Relaxed structures from a DFT study of Mg on Al's site at the Al core of the 30° Shockley partial in AlAs (F-43m)

They can include metastable forms and reference structures, such as a clean host or a free molecule. Learned potentials proposed many of the starting structures, and made any amorphous part.

The defect in the dipole's cell (Al287As288Mg, charge +3), relaxed in r2SCAN:
576
Lattice="21.4726 -19.6914 0.9582 20.3661 19.6914 -0.876 0 0 16.0645" pbc="T T T"
As 12.512 9.407 -0.369
Al 14.847 10.221 -0.261
Al 28.767 10.239 -0.316
As 14.87 12.693 -0.253
As 17.217 6.141 -0.199
As 24.184 6.135 -0.155
Al 19.538 6.953 -0.163
Al 26.485 6.966 -0.205
As 19.511 9.41 -0.191
As 26.462 9.414 -0.229
Al 21.83 10.225 -0.182
As 21.832 12.684 -0.162
Al 17.206 13.505 -0.179
Al 24.146 13.501 -0.188
As 21.942 2.855 -0.066
Al 17.286 3.686 -0.125
Al 24.241 3.682 -0.078
As 17.265 15.973 -0.11
As 24.168 15.958 -0.121
Al 19.606 16.805 -0.077
Al 15.242 0.416 0.047
As 12.997 -0.461 0.126
As 19.771 -0.414 0.067
As 26.724 -0.43 0.103
Al 22.077 0.402 0.067
As 24.58 -3.7 0.222
Al 19.905 -2.869 0.178
Al 28.991 0.442 0.16
Al 13.018 -2.922 0.276
Al 26.897 -2.889 0.277
As 29.338 -6.972 0.403
As 31.699 -3.622 0.434
Al 10.744 -6.303 0.454
Al 31.664 -6.122 0.499
As 10.78 -3.894 0.461
As 8.403 -7.014 0.584
Al 6.102 -2.901 0.696
Al 34.089 -2.89 0.751
As 6.148 -0.43 0.833
Al 3.91 0.443 0.931
As 34.41 -0.463 0.973
As 41.257 -0.421 1.018
Al 38.963 0.418 1.056
As 4.237 2.883 1.185
Al 6.6 3.679 1.261
Al 34.575 3.823 1.421
As 6.654 6.139 1.369
As 34.614 6.251 1.481
Mg 32.268 0.631 1.596
Al 9 6.918 1.557
Al 11.344 10.238 1.618
As 9.595 -0.615 1.746
As 11.442 2.815 1.664
As 32.282 3.117 1.666
As 13.707 6.133 1.715
Al 29.946 7.03 1.677
As 29.939 9.466 1.68
Al 13.765 3.674 1.79
As 27.658 6.162 1.797
Al 16.037 6.95 1.794
As 16.02 9.412 1.759
As 22.99 9.408 1.824
Al 18.348 10.225 1.813
Al 25.301 10.226 1.787
As 18.362 12.689 1.83
As 25.297 12.679 1.805
As 18.46 2.861 1.907
As 25.41 2.857 1.938
Al 20.772 3.679 1.929
Al 27.689 3.713 1.874
As 20.706 6.134 1.855
Al 23.018 6.953 1.85
Al 20.687 13.507 1.854
As 20.738 15.969 1.923
Al 23.06 16.803 1.912
Al 21.087 -15.983 2.134
As 16.314 -0.413 2.11
As 23.258 -0.425 2.089
Al 11.787 0.401 2.053
Al 18.616 0.41 2.075
Al 25.55 0.405 2.093
As 18.764 -16.815 2.158
As 21.146 -13.525 2.225
Al 23.472 -12.711 2.242
As 21.082 -3.69 2.195
Al 16.442 -2.868 2.213
Al 23.395 -2.88 2.211
As 30.115 -0.453 2.194
Al 16.558 -12.652 2.279
As 23.489 -10.252 2.279
As 16.543 -10.209 2.316
Al 18.858 -9.405 2.275
Al 25.816 -9.448 2.33
As 18.827 -6.953 2.265
As 25.803 -6.986 2.31
Al 14.184 -6.157 2.342
Al 21.143 -6.145 2.256
As 14.143 -3.701 2.304
As 28.087 -3.724 2.312
Al 28.128 -6.185 2.387
Al 9.564 -3.014 2.386
Al 30.398 -2.88 2.372
As 30.493 -10.293 2.477
Al 11.894 -9.434 2.454
As 11.882 -6.993 2.487
As 32.835 -6.968 2.531
Al 7.239 -6.205 2.603
Al 35.178 -6.187 2.709
As 7.253 -3.756 2.655
Al 7.497 0.412 2.723
As 35.234 -3.716 2.775
Al 37.588 -2.894 2.862
As 2.837 -0.425 2.945
Al 0.551 0.422 2.985
Al 35.528 0.451 3.007
As 37.791 -0.428 3.051
As 7.82 2.819 3.256
As 35.684 2.895 3.377
Al 33.439 7.02 3.512
Al 10.19 3.582 3.605
As 10.181 6.066 3.594
As 12.512 9.404 3.648
Al 31.092 3.841 3.656
As 31.11 6.263 3.681
Al 12.511 6.925 3.7
Al 28.774 10.258 3.701
As 14.946 2.855 3.839
As 17.211 6.133 3.818
Al 26.489 6.974 3.807
As 19.512 9.41 3.825
As 26.469 9.424 3.787
Al 14.846 10.217 3.757
Al 21.832 10.228 3.833
As 14.87 12.688 3.767
Al 17.204 13.5 3.839
Al 24.161 13.512 3.828
As 28.857 2.892 3.885
Al 17.275 3.675 3.895
Al 24.244 3.686 3.935
As 24.188 6.139 3.86
Al 19.534 6.95 3.854
As 21.843 12.689 3.853
As 17.26 15.966 3.907
As 24.215 15.975 3.893
Al 19.596 16.799 3.941
As 21.948 2.858 3.95
As 22.225 -16.812 4.136
As 19.803 -0.418 4.08
As 26.693 -0.432 4.145
Al 15.088 0.408 4.084
Al 22.097 0.406 4.084
Al 28.952 0.444 4.109
Al 17.634 -15.967 4.18
Al 24.559 -15.986 4.158
Al 20 -12.693 4.242
As 17.611 -3.692 4.218
As 24.575 -3.702 4.241
Al 19.916 -2.873 4.195
As 12.751 -0.428 4.189
As 17.68 -13.511 4.272
As 24.627 -13.527 4.254
Al 26.962 -12.721 4.326
As 20.006 -10.236 4.28
Al 15.381 -9.414 4.337
Al 22.328 -9.426 4.284
As 15.357 -6.966 4.334
As 22.307 -6.967 4.272
Al 24.629 -6.164 4.305
Al 17.666 -6.145 4.276
Al 12.96 -2.88 4.296
Al 26.892 -2.891 4.285
As 26.991 -10.255 4.35
As 13.071 -10.239 4.427
As 29.333 -6.974 4.418
As 31.675 -3.634 4.424
Al 29.326 -9.453 4.462
Al 10.688 -6.139 4.479
Al 31.661 -6.133 4.51
As 10.646 -3.653 4.491
As 8.394 -6.987 4.602
Al 6.174 -2.9 4.708
Al 34.039 -2.902 4.762
As 6.43 -0.435 4.802
Al 4.09 0.411 4.92
As 34.292 -0.412 4.999
As 41.215 -0.427 5.045
Al 38.939 0.428 5.079
As 4.266 2.866 5.193
Al 6.617 3.669 5.261
Al 34.604 3.789 5.417
As 6.663 6.133 5.374
As 34.596 6.22 5.5
Al 32.237 0.672 5.557
Al 9.005 6.919 5.567
Al 11.345 10.24 5.633
As 11.399 2.785 5.705
As 32.275 3.05 5.662
As 13.696 6.115 5.735
Al 29.938 7.036 5.695
As 29.937 9.47 5.698
Al 13.742 3.649 5.816
As 27.653 6.165 5.815
Al 16.029 6.939 5.81
As 16.017 9.404 5.775
As 22.989 9.406 5.839
Al 18.346 10.221 5.828
Al 25.299 10.223 5.803
As 18.364 12.685 5.846
As 25.292 12.673 5.826
As 18.464 2.861 5.921
Al 20.774 3.679 5.943
Al 27.683 3.718 5.877
As 20.707 6.134 5.87
Al 23.018 6.952 5.865
Al 20.689 13.506 5.866
As 20.742 15.969 5.933
Al 23.065 16.808 5.915
As 25.406 2.86 5.957
As 16.331 -0.42 6.064
As 23.247 -0.425 6.122
Al 18.626 0.409 6.06
Al 25.534 0.409 6.124
As 18.757 -16.808 6.174
Al 21.083 -15.977 6.152
As 21.144 -13.52 6.242
As 21.08 -3.692 6.218
Al 16.442 -2.874 6.213
Al 23.393 -2.881 6.231
As 30.197 -0.413 6.165
Al 16.547 -12.669 6.294
Al 23.47 -12.7 6.26
As 16.535 -10.222 6.338
As 23.492 -10.241 6.295
Al 18.853 -9.412 6.294
Al 25.821 -9.437 6.348
As 18.824 -6.958 6.288
As 25.814 -6.971 6.327
Al 14.187 -6.162 6.342
Al 21.14 -6.149 6.276
As 14.143 -3.71 6.282
As 28.11 -3.691 6.325
Al 11.662 0.388 6.271
Al 11.894 -9.439 6.434
As 11.884 -6.999 6.433
Al 28.142 -6.166 6.402
Al 30.44 -2.889 6.386
As 30.495 -10.292 6.491
As 32.835 -6.965 6.546
Al 7.234 -6.215 6.634
Al 9.538 -3.011 6.624
Al 35.176 -6.179 6.719
As 7.232 -3.771 6.71
As 35.225 -3.697 6.779
Al 37.586 -2.896 6.875
As 2.86 -0.416 6.895
Al 7.37 0.437 6.944
Al 0.566 0.422 6.962
As 37.756 -0.426 7.062
Al 35.499 0.475 7.063
As 9.543 -0.607 7.247
As 7.783 2.855 7.292
As 35.681 2.905 7.404
Al 33.438 7.035 7.528
Al 10.168 3.601 7.635
As 10.175 6.08 7.612
Al 31.084 3.816 7.695
As 31.12 6.241 7.682
Al 12.508 6.93 7.716
As 12.513 9.408 7.663
Al 28.765 10.241 7.721
As 17.217 6.139 7.833
Al 26.482 6.968 7.826
As 19.512 9.409 7.841
As 26.461 9.415 7.805
Al 14.847 10.222 7.77
Al 21.83 10.224 7.849
As 14.871 12.696 7.777
Al 24.147 13.5 7.844
As 14.969 2.856 7.852
As 28.848 2.9 7.898
Al 17.286 3.685 7.908
As 24.181 6.136 7.879
Al 19.538 6.952 7.869
As 21.833 12.682 7.869
Al 17.208 13.504 7.852
As 17.267 15.973 7.92
As 24.17 15.957 7.91
As 21.942 2.856 7.969
Al 24.24 3.685 7.954
Al 19.608 16.805 7.953
As 22.231 -16.812 8.145
As 19.768 -0.415 8.104
As 26.74 -0.428 8.144
Al 15.242 0.415 8.08
Al 22.072 0.403 8.108
Al 28.998 0.468 8.134
Al 17.641 -15.965 8.2
Al 24.568 -15.986 8.163
As 17.594 -3.686 8.236
Al 19.904 -2.87 8.212
As 12.997 -0.461 8.159
As 17.678 -13.512 8.289
As 24.63 -13.527 8.261
Al 20 -12.693 8.259
Al 26.968 -12.728 8.336
As 20.008 -10.237 8.297
Al 22.33 -9.424 8.301
As 22.313 -6.965 8.289
Al 24.635 -6.159 8.321
Al 17.656 -6.142 8.293
As 24.586 -3.696 8.256
Al 13.017 -2.922 8.309
Al 26.904 -2.889 8.305
As 26.994 -10.259 8.365
As 13.052 -10.214 8.442
Al 15.371 -9.409 8.353
As 15.341 -6.958 8.353
As 29.335 -6.971 8.434
As 31.683 -3.634 8.449
Al 29.328 -9.454 8.477
Al 10.743 -6.303 8.488
Al 31.664 -6.138 8.528
As 10.78 -3.895 8.494
As 8.402 -7.013 8.62
Al 6.103 -2.901 8.727
Al 34.047 -2.906 8.785
As 6.151 -0.43 8.864
As 34.291 -0.417 9.039
As 41.245 -0.419 9.048
Al 3.915 0.444 8.961
Al 38.949 0.424 9.086
As 4.239 2.885 9.217
Al 6.601 3.68 9.293
Al 34.604 3.799 9.446
As 6.655 6.141 9.401
As 34.596 6.227 9.513
Al 32.252 0.672 9.624
Al 9.001 6.92 9.59
As 11.442 2.815 9.696
As 32.278 3.05 9.694
As 13.707 6.133 9.747
Al 29.947 7.018 9.71
As 29.941 9.455 9.713
Al 11.345 10.238 9.651
As 9.596 -0.614 9.778
Al 13.765 3.674 9.823
As 27.656 6.164 9.831
Al 16.037 6.949 9.825
As 16.021 9.411 9.789
Al 18.348 10.225 9.844
Al 25.299 10.226 9.82
As 25.296 12.679 9.839
As 18.459 2.861 9.94
Al 27.683 3.719 9.907
As 20.704 6.135 9.888
Al 23.015 6.954 9.884
As 22.988 9.408 9.857
As 18.364 12.688 9.861
Al 20.689 13.507 9.884
Al 23.062 16.803 9.942
As 25.41 2.859 9.971
Al 20.771 3.68 9.963
As 20.74 15.968 9.953
As 16.311 -0.415 10.143
As 23.268 -0.423 10.124
Al 11.787 0.402 10.085
Al 18.613 0.41 10.109
Al 25.562 0.409 10.13
As 18.761 -16.811 10.19
Al 21.089 -15.98 10.165
As 21.085 -3.69 10.228
Al 16.441 -2.87 10.246
Al 23.399 -2.879 10.246
As 30.203 -0.412 10.192
As 21.146 -13.522 10.257
Al 16.55 -12.666 10.312
Al 23.474 -12.706 10.275
As 16.536 -10.221 10.348
As 23.494 -10.245 10.311
Al 18.854 -9.411 10.307
As 18.826 -6.957 10.298
As 25.816 -6.971 10.343
Al 21.143 -6.146 10.288
As 14.142 -3.704 10.336
As 28.113 -3.691 10.346
Al 25.822 -9.438 10.362
Al 14.183 -6.16 10.375
Al 28.144 -6.166 10.421
Al 9.563 -3.014 10.419
Al 30.443 -2.892 10.411
As 30.494 -10.291 10.51
Al 11.895 -9.439 10.485
As 11.881 -6.998 10.519
As 32.837 -6.965 10.564
Al 7.237 -6.201 10.636
Al 35.179 -6.181 10.736
As 7.252 -3.753 10.688
As 35.231 -3.7 10.798
Al 7.498 0.412 10.755
Al 37.591 -2.895 10.891
As 2.841 -0.425 10.972
Al 0.558 0.424 11.008
As 37.765 -0.424 11.071
Al 35.509 0.48 11.095
As 7.82 2.82 11.288
As 35.682 2.913 11.427
Al 10.191 3.583 11.637
As 10.182 6.066 11.626
Al 33.445 7.014 11.553
Al 31.086 3.811 11.736
As 31.122 6.234 11.701
Al 12.511 6.926 11.733
As 12.512 9.405 11.681
Al 28.772 10.259 11.729
Al 26.487 6.973 11.843
As 26.468 9.423 11.819
Al 14.847 10.217 11.785
As 14.871 12.687 11.791
As 14.946 2.855 11.871
As 28.849 2.896 11.922
Al 17.274 3.675 11.928
As 17.21 6.134 11.85
As 24.186 6.14 11.892
Al 19.533 6.951 11.887
As 19.511 9.411 11.857
Al 21.831 10.229 11.867
As 21.842 12.69 11.886
Al 17.206 13.5 11.868
Al 24.16 13.513 11.86
As 17.263 15.967 11.934
As 24.214 15.976 11.925
As 21.948 2.858 11.982
Al 24.245 3.688 11.97
Al 19.599 16.799 11.969
As 19.804 -0.418 12.111
Al 15.087 0.408 12.117
Al 22.098 0.406 12.114
As 22.226 -16.81 12.166
Al 17.643 -15.961 12.217
Al 24.561 -15.983 12.189
As 17.611 -3.693 12.25
Al 19.916 -2.873 12.227
As 12.75 -0.428 12.221
As 26.742 -0.428 12.164
Al 29.003 0.466 12.173
As 17.678 -13.508 12.306
As 24.628 -13.525 12.285
Al 20.001 -12.691 12.274
As 20.007 -10.234 12.312
Al 22.33 -9.423 12.316
As 22.311 -6.963 12.304
Al 24.635 -6.159 12.338
Al 17.666 -6.147 12.308
As 24.586 -3.696 12.273
Al 12.959 -2.881 12.328
Al 26.907 -2.889 12.328
Al 26.963 -12.718 12.358
As 26.993 -10.251 12.382
Al 15.381 -9.417 12.37
As 15.356 -6.969 12.366
As 13.071 -10.246 12.459
Al 29.328 -9.45 12.494
As 29.337 -6.967 12.452
Al 10.688 -6.14 12.51
Al 31.666 -6.134 12.547
As 10.645 -3.654 12.523
As 31.688 -3.63 12.471
As 8.393 -6.986 12.631
Al 6.173 -2.899 12.741
Al 34.054 -2.902 12.806
As 6.43 -0.434 12.834
Al 4.09 0.412 12.951
As 34.307 -0.417 13.064
As 41.226 -0.427 13.062
Al 38.955 0.432 13.093
As 4.266 2.867 13.224
Al 6.617 3.669 13.292
As 6.663 6.133 13.405
Al 34.607 3.795 13.482
As 34.597 6.226 13.544
Al 9.005 6.919 13.598
Al 32.276 0.673 13.689
As 11.399 2.785 13.737
As 32.281 3.054 13.732
Al 29.939 7.035 13.718
As 29.937 9.469 13.718
Al 11.345 10.241 13.667
Al 13.742 3.649 13.849
As 13.695 6.115 13.767
As 27.655 6.161 13.845
Al 16.028 6.94 13.842
As 16.016 9.406 13.806
Al 25.299 10.223 13.835
Al 27.687 3.713 13.937
As 20.706 6.135 13.902
Al 23.017 6.952 13.898
As 22.988 9.406 13.872
Al 18.345 10.223 13.861
As 18.362 12.687 13.878
As 25.291 12.674 13.858
Al 20.687 13.508 13.899
Al 23.063 16.809 13.947
As 18.464 2.862 13.952
As 25.409 2.859 13.987
Al 20.775 3.68 13.975
As 20.74 15.971 13.964
As 16.331 -0.42 14.095
As 23.257 -0.424 14.142
Al 18.626 0.41 14.091
Al 25.549 0.408 14.147
As 18.759 -16.805 14.207
Al 21.084 -15.974 14.183
As 21.082 -3.691 14.248
Al 16.442 -2.873 14.244
As 30.212 -0.408 14.227
As 21.146 -13.518 14.273
Al 16.549 -12.666 14.334
Al 23.472 -12.698 14.291
As 23.494 -10.239 14.327
Al 18.854 -9.41 14.327
As 18.825 -6.957 14.319
Al 21.142 -6.147 14.307
As 14.144 -3.71 14.313
Al 23.395 -2.88 14.262
Al 11.661 0.388 14.303
As 16.536 -10.22 14.371
Al 25.823 -9.435 14.381
As 25.817 -6.969 14.36
Al 14.188 -6.162 14.373
Al 28.145 -6.163 14.44
As 28.119 -3.688 14.366
Al 30.453 -2.887 14.441
As 30.496 -10.292 14.522
Al 11.894 -9.439 14.465
As 11.884 -6.999 14.463
As 32.835 -6.964 14.583
Al 7.234 -6.215 14.665
Al 35.182 -6.187 14.748
As 7.231 -3.771 14.742
Al 9.537 -3.011 14.656
As 35.24 -3.717 14.807
Al 37.594 -2.893 14.906
As 2.86 -0.416 14.925
Al 0.566 0.423 14.99
Al 7.368 0.437 14.977
As 37.812 -0.427 15.072
Al 35.557 0.457 15.123
As 9.542 -0.606 15.28
As 7.782 2.855 15.325
As 35.687 2.901 15.455
As 10.174 6.079 15.644
Al 33.434 7.045 15.571
Al 10.167 3.601 15.667
As 31.11 6.268 15.703
Al 12.508 6.93 15.749
Al 31.092 3.845 15.78
As 14.969 2.857 15.884
As 28.86 2.886 15.939
As 22.231 -16.812 16.176
Al 17.636 -15.964 16.237
Al 24.567 -15.987 16.194
As 17.684 -13.51 16.323
As 24.63 -13.528 16.293
Al 20.002 -12.692 16.291
As 20.009 -10.236 16.329
Al 22.33 -9.425 16.333
As 22.311 -6.966 16.32
Al 17.657 -6.139 16.325
As 17.595 -3.684 16.267
Al 26.968 -12.729 16.368
As 26.994 -10.26 16.397
Al 15.373 -9.404 16.387
As 15.343 -6.953 16.385
Al 24.632 -6.161 16.353
As 13.053 -10.205 16.475
Al 29.328 -9.454 16.509
